DFT results

DFT (r2SCAN) gives D024 HfPd3 (P63/mmc) a modulus of rigidity of 91 GPa and a Young's modulus (Y) of 235 GPa. DFT (r2SCAN) predicts that tetragonal Ir2PtGe7 (I4/mmm, No. 139) has a modulus of rigidity of 57 GPa and a Young's modulus (Y) of 150 GPa. DFT (LDA) predicts that cubic Zr6Pd16Al7 (Fm-3m, No. 225) has a modulus of rigidity of 70 GPa and a Young's modulus (Y) of 187 GPa. DFT (r2SCAN) gives tetragonal CsSiTe2 (P4_2/nmc, No. 137) a modulus of rigidity of 4 GPa and a Young's modulus (Y) of 9 GPa. r2SCAN+rVV10 predicts that KScO2 (R-3m) has a modulus of rigidity of 72 GPa and a Young's modulus (Y) of 178 GPa. DFT (r2SCAN) predicts that triclinic Ni6IrZn3Ga2 (P1, No. 1) has a modulus of rigidity of 74 GPa and a Young's modulus (Y) of 197 GPa. r2SCAN+rVV10 predicts that cubic Sr2Ta2O7 (Fd-3m, No. 227) has a modulus of rigidity of 105 GPa and a Young's modulus (Y) of 262 GPa. r2SCAN+rVV10 gives Hg2Be2AuAlTe6 (C2) a modulus of rigidity of 22 GPa and a Young's modulus (Y) of 59 GPa.